## (101) surface of α-cristobalite SiO2 with 4.9 Q³ silanols/nm², band of the skeletal bend at CH bonded to two C and Ir (mixed with the antisymmetric Ir-C stretch of CH bonded to two C and Ir; the lower in wavenumber of 2 such; one mode per cell) at the reacting site after the step O-H* + Ir(EtCp)(cod) → O-Ir(cod)* + EtCpH (cod = 1,5-cyclooctadiene), 1.6 nm² per periodic cell
PBEsol results
remark: not checked against measurements; another conformer than in r2SCAN+rVV10; the product may have lower forms
IR intensity per cell with the field normal to the surface: 0.0 km/mol